Calculated properties

crystal  space group  case  method  result
WMoIn$_2$As$_2$(010) surface  C2/m  8.3 Å film  DFT (PBEsol)  mean nearest-neighbor separation 2.612 Å; distance between the top and bottom atomic planes of the slab 8.212 Å; shortest nearest-neighbor distance 2.475 Å
MnFeAl$_2$(110) surface  P4/mmm  4.0 Å film  DFT (PBEsol)  mean nearest-neighbor separation 2.553 Å; distance between the top and bottom atomic planes of the slab 2.648 Å; shortest nearest-neighbor distance 2.548 Å
VS$_2$(100) surface  P4$_2$/mnm  17.0 Å film  DFT (PBEsol)  mean nearest-neighbor separation 2.246 Å; distance between the top and bottom atomic planes of the slab 16.76 Å; shortest nearest-neighbor distance 2.179 Å
BiInSe$_3$  R3m  2D form, 3 layers  PBE+D3(BJ)  mean nearest-neighbor separation 2.799 Å; distance between the outermost atomic planes 25.34 Å; mean interlayer d-spacing 9.332 Å
InTe  P63/mmc  sheet, 1 layer  PBE+D3(BJ)  mean nearest-neighbor separation 2.825 Å; distance between the outermost atomic planes 5.604 Å; cell parameter a 4.314 Å
Ge$_4$H  -  2D form, with F for the outermost H  DFT (PBE)  mean nearest-neighbor separation 2.191 Å; distance between the outermost atomic planes 14.19 Å; shortest interatomic distance between a substituted site and the remainder of the film 1.753 Å
VSnO$_4$(100) surface  Cmmm  6.5 Å film  DFT (PBEsol)  mean nearest-neighbor separation 1.880 Å; distance between the top and bottom atomic planes of the slab 6.404 Å; shortest nearest-neighbor distance 1.719 Å
SnCuO$_2$  P4mm  2D form, 4 layers  PBE+D3(BJ)  mean nearest-neighbor separation 2.030 Å; distance between the outermost atomic planes 14.07 Å; mean interlayer d-spacing 4.182 Å
AlBN$_2$(11$\bar{2}$0) surface  P3m1  7.1 Å film  DFT (PBE)  mean nearest-neighbor separation 1.632 Å; distance between the top and bottom atomic planes of the slab 6.394 Å; shortest nearest-neighbor distance 1.415 Å
RuIr(110) surface  P4/mmm  3.8 Å film  DFT (PBEsol)  mean nearest-neighbor separation 2.538 Å; distance between the top and bottom atomic planes of the slab 1.693 Å; shortest nearest-neighbor distance 2.534 Å
ordered Mg$_{0.5}$Zn$_{0.5}$Te(11$\bar{2}$0) surface  R3m  4.4 Å film  DFT (PBEsol)  mean nearest-neighbor separation 2.606 Å; distance between the top and bottom atomic planes of the slab 2.871 Å; shortest nearest-neighbor distance 2.561 Å
HfSiO$_4$(010) surface  Cmmm  13.1 Å film  DFT (PBE)  mean nearest-neighbor separation 1.857 Å; distance between the top and bottom atomic planes of the slab 12.43 Å; shortest nearest-neighbor distance 1.749 Å